According to optB88-vdW//r2SCAN+rVV10, the reaction [C4H9O3P]H* + MoF6 → [C4H9O3P]MoF5* + HF at a full inhibitor layer of butylphosphonic acid (bound by BuPO3H2 + OH* → PC4H10O3* + H2O; 3.4 per nm²) on amorphous SiO2 with 4.1 OH/nm² (1.45 nm² cell) (remark: not checked against measurements; from a constrained structure, not a true saddle; one patch of a glass that a learned potential made; the products lie above the transition state; the slab has a lower form; the top may be a constrained point on the way into the layer) has a transition-state energy referenced to the reactants at infinite separation of 0.01 eV.

At the ωB97M-V//r2SCAN+rVV10 level, the reaction O-H* + Hf(NMe2)4 → O-Hf(NMe2)3* + HNMe2 (Hf(NMe2)4 = tetrakis(dimethylamido)hafnium) at a full inhibitor layer of pivalic acid (bound by tBuCOOH + OH* → C5H9O2* + H2O; 3.3 per nm²) on amorphous HfO2 with 6.7 OH/nm² (1.19 nm² cell) (remark: not checked against measurements; a surface atom is drawn up, over an unknown barrier; an unconfirmed saddle; one patch of a glass that a learned potential made) shows a transition-state energy referenced to the reactants at infinite separation of 1.91 eV, a ΔE‡ (from the adsorbed state) of 2.63 eV and a ΔETS, inhibited minus uninhibited surface, each at its best site of 4.04 eV.